First-principles data

Q: What does DFT (PBEsol) give for fluorite-type PtSn2 (Fm-3m)?
A: The bulk modulus is 108 GPa.